First-principles data

## β-Si3N4(0001) with NH2 and NH coverages of 6.0 and 6.0 nm⁻², band of the symmetric N-H stretch of NH2 bonded to Si (one mode per cell) at the reacting site before the step N-MoF5* + NH3 → N-MoF4(NH2)* + HF (earlier: MoF6 binds at N-H and loses F as HF; one surface proton had also moved), 1.5 nm² supercell
r2SCAN+rVV10 results
remark: such values missed their lab check in r2SCAN+rVV10
harmonic wavenumber: 3504 1/cm
band position with Morse anharmonic correction: 3347 1/cm
harmonic frequency of the deuterated isotopologue (D replacing H): 2534 1/cm

## 4H-carborundum, C self-interstitial adjacent to the C self-interstitial (C_i–C_i), 4H polytype, charge 0, Cs symmetry, local vibrational mode: the 2nd highest of 7, shared by the defect's C and C
PBEsol at r2SCAN's lattice results
harmonic wavenumber: 1335 1/cm

## SiO2 (amorphous, surface OH: 4.1 nm⁻²), band of the antisymmetric deformation of CH3 bonded to N (mixed with the umbrella of CH3 bonded to N; 8 modes per cell) at the reacting site before the step O-H* + O-Hf(C5H5)(NMe2)2* → (O)2Hf(C5H5)(NMe2)* + HNMe2 (earlier: HfCp(NMe2)3 binds at O-H and loses NMe2 as HNMe2), 1.5 nm² supercell
rev-vdW-DF2 results
remark: such values missed their lab check in r2SCAN+rVV10; one small patch, and a learned potential made the glass
ω_harm (intensity-weighted mean): 1434 1/cm

## adsorbate-free Si(001)-(2x1), gain peak (mostly the Ge-H stretch of GeH bonded to three Si) in the infrared difference spectrum (after less before, reacting groups only, field normal to the surface, 20 cm-1 line width) of the step AsH3(g) → AsH2* + H* (at the two atoms of one dimer (bare Si and bare Ge)), 2.4 nm² supercell
r2SCAN+rVV10 results
remark: the product may have lower forms
harmonic wavenumber: 2081 1/cm

## wurtzite GaN (P63mc), Cd on Ga's site next to interstitial H, charge 0, Cs symmetry, local vibrational mode: the 2nd highest of 4, a bend or wag of H across its bond to N
DFT (r2SCAN) results
harmonic wavenumber: 1020 1/cm

## alpha-aluminum(III) oxide (No. 167), C on the Al site adjacent to Ga on the Al site (CAl–GaAl), charge +1, C1 symmetry, local vibrational mode: the 2nd highest of 3
HSE06 at r2SCAN's lattice results
remark: its lab check passed, but had no case like this
harmonic wavenumber: 1438 1/cm

## monoclinic hafnium(IV) oxide (No. 14), B interstitial defect (B_i), charge +1, C1 symmetry, local vibrational mode: the 2nd highest of 2, an asymmetric O-B-O stretch
RPBE at r2SCAN's lattice results
remark: its lab check passed, but had no case like this
harmonic wavenumber: 989 1/cm

## hafnium zirconate (No. 7), H interstitial defect (H_i), polar orthorhombic phase, Hf and Zr in alternate (001) planes, charge -1, C1 symmetry, local vibrational mode: the 3rd highest of 3
DFT (r2SCAN) results
harmonic wavenumber: 1104 1/cm
harmonic vibrational frequency (96-site supercell, single k-point): 1108 1/cm
harmonic frequency with the defect's H replaced by D: 831 1/cm

## H-saturated Si0.5Ge0.5(100)-(2×1) with one H per dimerized surface atom, band of the Si-H stretch of SiH bonded to three Ge (one mode per cell) at the reacting site after the step Si-H* + Hf(NMe2)4 → Si-Hf(NMe2)3* + HNMe2, 1.2 nm² supercell
r2SCAN+rVV10 results
remark: one random arrangement of the alloy; the product may have lower forms
harmonic wavenumber: 2130 1/cm
band position with Morse anharmonic correction: 2048 1/cm
harmonic frequency of the deuterated isotopologue (D replacing H): 1532 1/cm

## otherwise H-terminated Ge(110), band of the Ge-H stretch of GeH bonded to three Ge (3 modes per cell) at the reacting site after the step Si2H6(g) → Si2H5* + H* (at two bonded surface atoms (bare Ge and bare Ge)), 1.4 nm² supercell
rev-vdW-DF2 results
remark: the product may have lower forms
ω_harm (intensity-weighted mean): 1966 1/cm